Zr7Co2Rh2 in Imm2 by DFT-r2SCAN → mean Bader effective charge Q_B of Zr 1.10 e, mean Bader effective charge Q_B of Co -1.97 e, mean Bader effective charge Q_B of Rh -1.88 e
Sc4IrPd2 in R-3m by DFT-r2SCAN → mean Bader effective charge Q_B of Sc 1.55 e, mean Bader effective charge Q_B of Ir -2.12 e, mean Bader effective charge Q_B of Pd -2.03 e
CaLu2S4 in Pnma by DFT-r2SCAN → mean Bader effective charge Q_B of Ca 1.54 e, mean Bader effective charge Q_B of Lu 2.00 e, mean Bader effective charge Q_B of S -1.39 e
La3YGa4 in P4/mmm by DFT-r2SCAN → mean Bader effective charge Q_B of La 1.19 e, mean Bader effective charge Q_B of Y 1.48 e, mean Bader effective charge Q_B of Ga -1.26 e
SrAu3Zn2 in P6/mmm by DFT-r2SCAN → mean Bader effective charge Q_B of Sr 1.46 e, mean Bader effective charge Q_B of Au -0.74 e, mean Bader effective charge Q_B of Zn 0.37 e
V4Ru3Ir in Pmmm by DFT-r2SCAN → mean Bader effective charge Q_B of V 1.16 e, mean Bader effective charge Q_B of Ru -1.05 e, mean Bader effective charge Q_B of Ir -1.48 e
ZnIn2Te4 in P-42m by r2SCAN+rVV10 → mean Bader effective charge Q_B of Zn 0.57 e, mean Bader effective charge Q_B of In 0.81 e, mean Bader effective charge Q_B of Te -0.55 e
CuOsF6 in P-1 by r2SCAN+U → mean Bader effective charge Q_B of Cu 1.37 e, mean Bader effective charge Q_B of Os 2.46 e, mean Bader effective charge Q_B of F -0.64 e
BaCaMgSe3 in Cmcm by r2SCAN+rVV10 → mean Bader effective charge Q_B of Ba 1.48 e, mean Bader effective charge Q_B of Ca 1.48 e, mean Bader effective charge Q_B of Mg 1.63 e, mean Bader effective charge Q_B of Se -1.53 e
Y3Au4In7 in C2/m by DFT-r2SCAN → mean Bader effective charge Q_B of Y 1.72 e, mean Bader effective charge Q_B of Au -1.43 e, mean Bader effective charge Q_B of In 0.08 e
Y2Pt3Zn in Fmmm by DFT-r2SCAN → mean Bader effective charge Q_B of Y 1.84 e, mean Bader effective charge Q_B of Pt -1.26 e, mean Bader effective charge Q_B of Zn 0.08 e
NbRh2Zn in Pmmn by DFT-r2SCAN → mean Bader effective charge Q_B of Nb 1.40 e, mean Bader effective charge Q_B of Rh -0.81 e, mean Bader effective charge Q_B of Zn 0.21 e
Y4Co3 in R-3m by DFT-r2SCAN → mean Bader effective charge Q_B of Y 1.32 e, mean Bader effective charge Q_B of Co -1.76 e
DyNi2B2C in I4/mmm by DFT-r2SCAN → mean Bader effective charge Q_B of Dy 1.77 e, mean Bader effective charge Q_B of Ni -0.13 e, mean Bader effective charge Q_B of B 0.48 e, mean Bader effective charge Q_B of C -2.47 e
barium cobalt vanadate (BaCo2V2O8) in R-3 by r2SCAN+U → mean Bader effective charge Q_B of Ba 1.67 e, mean Bader effective charge Q_B of Co 1.46 e, mean Bader effective charge Q_B of V 2.24 e, mean Bader effective charge Q_B of O -1.13 e
Ca2YZn4Ge4 in Immm by DFT-r2SCAN → mean Bader effective charge Q_B of Ca 1.40 e, mean Bader effective charge Q_B of Y 1.66 e, mean Bader effective charge Q_B of Zn -0.10 e, mean Bader effective charge Q_B of Ge -1.01 e
dicalcium magnesium disilicate (Ca2MgSi2O7) in P21/c by DFT-r2SCAN → mean Bader effective charge Q_B of Ca 1.65 e, mean Bader effective charge Q_B of Mg 1.75 e, mean Bader effective charge Q_B of Si 3.30 e, mean Bader effective charge Q_B of O -1.66 e
Na3UGe2Se6 in C2/m by r2SCAN+rVV10 → mean Bader effective charge Q_B of Na 0.85 e, mean Bader effective charge Q_B of U 1.98 e, mean Bader effective charge Q_B of Ge 0.79 e, mean Bader effective charge Q_B of Se -1.02 e
AgCuVO4 in Pnma by r2SCAN+U → mean Bader effective charge Q_B of Ag 0.71 e, mean Bader effective charge Q_B of Cu 1.30 e, mean Bader effective charge Q_B of V 2.25 e, mean Bader effective charge Q_B of O -1.06 e
La3Co2Cu4 in C2/m by DFT-r2SCAN → mean Bader effective charge Q_B of La 1.39 e, mean Bader effective charge Q_B of Co -0.67 e, mean Bader effective charge Q_B of Cu -0.71 e
NbNi15Ge4 in P4/mmm by DFT-r2SCAN → mean Bader effective charge Q_B of Nb 1.29 e, mean Bader effective charge Q_B of Ni -0.14 e, mean Bader effective charge Q_B of Ge 0.20 e
Sr2TiPt4Ga3 in P-4m2 by DFT-r2SCAN → mean Bader effective charge Q_B of Sr 1.40 e, mean Bader effective charge Q_B of Ti 1.42 e, mean Bader effective charge Q_B of Pt -1.32 e, mean Bader effective charge Q_B of Ga 0.35 e
Ti2Fe2Ir2InGa in P-4m2 by DFT-r2SCAN → mean Bader effective charge Q_B of Ti 1.43 e, mean Bader effective charge Q_B of Fe 0.00 e, mean Bader effective charge Q_B of Ir -1.73 e, mean Bader effective charge Q_B of In 0.27 e, mean Bader effective charge Q_B of Ga 0.34 e
Pa3Be2Si4 in C2/m by DFT-r2SCAN → mean Bader effective charge Q_B of Pa 1.46 e, mean Bader effective charge Q_B of Be 1.10 e, mean Bader effective charge Q_B of Si -1.65 e
SrSnSe3 in Pnma by r2SCAN+rVV10 → mean Bader effective charge Q_B of Sr 1.52 e, mean Bader effective charge Q_B of Sn 1.35 e, mean Bader effective charge Q_B of Se -0.96 e
W2O3(PO4)2 in Pnma by DFT-r2SCAN → mean Bader effective charge Q_B of W 3.18 e, mean Bader effective charge Q_B of P 3.92 e, mean Bader effective charge Q_B of O -1.29 e
TiNi7Sb2As2 in I4/mmm by DFT-r2SCAN → mean Bader effective charge Q_B of Ti 1.47 e, mean Bader effective charge Q_B of Ni -0.24 e, mean Bader effective charge Q_B of Sb 0.26 e, mean Bader effective charge Q_B of As -0.16 e
Cs2GeS3 in C2/m by r2SCAN+rVV10 → mean Bader effective charge Q_B of Cs 0.82 e, mean Bader effective charge Q_B of Ge 1.41 e, mean Bader effective charge Q_B of S -1.02 e
MnMo2O8 in P-1 by r2SCAN+U+rVV10 → mean Bader effective charge Q_B of Mn 2.06 e, mean Bader effective charge Q_B of Mo 2.81 e, mean Bader effective charge Q_B of O -0.96 e
C18H8F16I2N4 in P-1 by r2SCAN+rVV10 → mean Bader effective charge Q_B of C 0.72 e, mean Bader effective charge Q_B of H 0.10 e, mean Bader effective charge Q_B of N -0.89 e, mean Bader effective charge Q_B of I 0.23 e, mean Bader effective charge Q_B of F -0.66 e
WPd12Al3 in P4/mmm by DFT-r2SCAN → mean Bader effective charge Q_B of W 1.18 e, mean Bader effective charge Q_B of Pd -0.52 e, mean Bader effective charge Q_B of Al 1.70 e
Fe(IO3)3 in P63 by DFT-r2SCAN → mean Bader effective charge Q_B of Fe 1.94 e, mean Bader effective charge Q_B of I 2.71 e, mean Bader effective charge Q_B of O -1.12 e